Computed values

We ran r2SCAN + harmonic transition-state theory on a near-interface Si dangling bond with two O and one Si back-bonds at SiO$_2$ on Si(110) (1.4 Å into the amorphous SiO2 from interface 1, total charge 0, reaction: Si-H + HF → Si-F + H2) (remark: one path at one site in one model; the products have a lower arrangement; only H's modes are counted; no tunnelling; not checked against measurements) and found that its hydrogen-to-deuterium isotope effect on the backward reaction rate at 125 °C is 2.1 and its hydrogen-to-deuterium isotope effect on the backward reaction rate at 400 °C is 2.0. When near-interfacial V_O in an amorphous SiO$_2$/InGaZnO$_4$ bilayer, both layers amorphous (0.7 Å into the amorphous InGaZnO4 from interface 2, total charge +1, reaction: H in the O vacancy → the vacancy + H on a nearby anion) is calculated with r2SCAN + harmonic transition-state theory (remark: one path at one site in one model; the products have a lower arrangement; only H's modes are counted; no tunnelling; not checked against measurements), the hydrogen-to-deuterium isotope effect on the backward reaction rate at 125 °C is 4.3 and the hydrogen-to-deuterium isotope effect on the backward reaction rate at 400 °C is 2.4. When a V_O defect in the vicinity of the interface between HfO$_2$/SiO$_2$ and Si$_{0.75}$Ge$_{0.25}$(001) coherently strained to Si (0.7 Å into the amorphous SiO2 from interface 1, the upper (001) face of Si0.75Ge0.25 against SiO2, total charge +1, reaction: among the atoms of Si-H-Si, a step that breaks Si-H and forms Si-Si and O-H) is calculated with r2SCAN + harmonic transition-state theory (remark: one path at one site in one model; a more direct path may be much lower; the products have a lower arrangement; only H's modes are counted; no tunnelling; not checked against measurements), the hydrogen-to-deuterium isotope effect on the backward reaction rate at 125 °C is 4.3 and the hydrogen-to-deuterium isotope effect on the backward reaction rate at 400 °C is 2.5. When a threefold-coordinated Si atom (Si_3≡Si•) near the interface of HfO$_2$/SiO$_2$ on Si(001) (0.6 Å into the Si from interface 4, the lower (001) face of Si against SiO2, total charge 0, reaction: Si-H → bare Si + H on a nearby anion) is calculated with r2SCAN + harmonic transition-state theory (remark: one path at one site in one model; the products have a lower arrangement; only H's modes are counted; no tunnelling; the same calculation in HSE06 missed its lab check), the hydrogen-to-deuterium isotope effect on the backward reaction rate at 125 °C is 1.0 and the hydrogen-to-deuterium isotope effect on the backward reaction rate at 400 °C is 1.1. We ran r2SCAN + harmonic transition-state theory on a C dangling-bond center (C occupying an outermost-layer Si site, three back bonds to C) near the interface in model 4 of SiO$_2$ on the (0001) and (000-1) faces of 4H-SiC (0.9 Å into the 4H-SiC from interface 1, the Si face, (0001), of 4H-SiC against SiO2, total charge +1, reaction: C-H + H in a bond of the channel → bare C + H2) (remark: one path at one site in one model; the bonds that change differ from those named; only H's modes are counted; no tunnelling; the same calculation in HSE06 missed its lab check) and found that its hydrogen-to-deuterium isotope effect on the backward reaction rate at 125 °C is 1.3 and its hydrogen-to-deuterium isotope effect on the backward reaction rate at 400 °C is 1.6.